First-principles data

hexagonal Ru(10-11)/orthorhombic CuSe<sub>2</sub>(010) / r2SCAN+rVV10 / work of separation 3.03 J/m² / shortest distance across 2.35 Å / contact potential -0.0940 eV
cubic HfB<sub>12</sub>(100)/cubic Nb<sub>3</sub>Au(100) / r2SCAN+rVV10 / work of separation 5.27 J/m² / shortest distance across 2.28 Å / contact potential 0.911 eV